Formula  Symmetry  Method  Remark  Calculated band gap on the k-point mesh, which may exceed the true gap (0 if below 0.1 eV) [eV]
FeZn3Ge2O8  P21/c  PBE+U  -  1.29
NiVOF$_{5}$  P3$_{2}$, trigonal  r2SCAN  -  1.58
neodymium manganese ruthenium carbide (Nd$_{2}$MnRu$_{4}$C$_{4}$)  Pbam, orthorhombic  PBE  4f levels left out  0.00
manganese vanadium oxide (MnV$_{2}$O$_{6}$)  C2/c, monoclinic  PBE+U  -  1.97
lead nickel molybdenum oxide (Pb$_{2}$NiMoO$_{6}$)  I4/m, tetragonal  PBE+U  -  2.04
KSi$_{3}$VO$_{9}$  P$\bar{6}$c2, hexagonal  r2SCAN  -  1.67
chromium thallium oxide (Cr$_{2}$TlO$_{5}$)  Pmn2$_{1}$, orthorhombic  PBE+U  -  0.68
potassium lithium manganese oxide (KLi$_{2}$Mn$_{6}$O$_{12}$)  P$\bar{3}$, trigonal  r2SCAN  -  0.00
dysprosium iron germanide (Dy$_{2}$Fe$_{5}$Ge$_{8}$)  P$\bar{3}$m1, trigonal  PBE  4f levels left out  0.00
cesium chromium fluoride (CsCr$_{3}$F$_{10}$)  Fm$\bar{3}$m, cubic  PBE+U  -  0.49
CsVOF$_{3}$  Pbam, orthorhombic  PBE+U  -  2.71
barium copper chromium oxide (BaCu$_{3}$Cr$_{4}$O$_{12}$)  R$\bar{3}$, rhombohedral  PBE+U  -  0.00
gadolinium chromium copper oxide (GdCr$_{4}$Cu$_{3}$O$_{12}$)  Immm, orthorhombic  PBE+U  -  0.41
lithium manganese phosphide (LiMn$_{6}$P$_{4}$)  R$\bar{3}$m, rhombohedral  PBE  -  0.00
strontium vanadium aluminum oxide (Sr$_{2}$VAl$_{3}$O$_{8}$)  P2$_{1}$, monoclinic  r2SCAN  -  1.62
Rb3CoNiO4  Cmcm  PBE+U  -  1.99
SrFe9As3P2  P63/mmc  PBE  -  0.00
Mn$_{2}$SbBi  Amm2, orthorhombic  PBE  -  0.00
Cs2KVF6  R-3m  PBE+U  -  2.62
manganese palladium phosphide (Mn$_{3}$Pd$_{20}$P$_{6}$)  Fm$\bar{3}$m, cubic  PBE  -  0.00
intermetallic Cr$_{3}$Rh$_{2}$Sn$_{2}$  P6$_{3}$/mmc, hexagonal  PBE  -  0.00
Pb4MnAs3O13  R3m  r2SCAN  -  0.00
Na4NiV2O6  C2/m  PBE+U  -  1.54
Fe10Ge2Tb  P4/nmm  PBE  4f levels left out  0.00
intermetallic V$_{6}$Mo$_{6}$Fe  R$\bar{3}$m, rhombohedral  PBE  -  0.00
rubidium cobalt oxide (Rb$_{3}$Co$_{2}$O$_{4}$)  Cmcm, orthorhombic  PBE+U  -  0.99
Fe2TaNbO8  Imm2  PBE+U  -  2.09
intermetallic Tb$_{2}$Fe$_{8}$Co$_{6}$Tl$_{3}$  R$\bar{3}$m, rhombohedral  PBE  4f levels left out  0.00
Cs$_{2}$CoP$_{2}$O$_{7}$  P$\bar{4}$2$_{1}$m, tetragonal  PBE+U  -  3.21
calcium silver vanadium oxide (CaAgVO$_{4}$)  Cmcm, orthorhombic  r2SCAN  -  2.19
Eu$_{2}$Ru$_{3}$Ge$_{2}$Si$_{3}$  Ibam, orthorhombic  PBE+U  -  0.00
dysprosium cobalt germanide (Dy$_{4}$Co$_{3}$Ge$_{12}$)  Pmm2, orthorhombic  PBE  4f levels left out  0.00